Compound, Case, Functional, Remark, Energy relative to AcB CbA stacking [meV per unit cell], Interlayer spacing between the facing atomic planes [Å]
a bilayer of ZrSSe (S-Zr-Se from the bottom) on ZrSSe (Se-Zr-S from the bottom) in AcB AcB stacking, "sites lettered from the bottom, anions in capitals", optB86b-vdW, not checked against measurements; sensitive to the choice of valence shells, -26.93, 2.930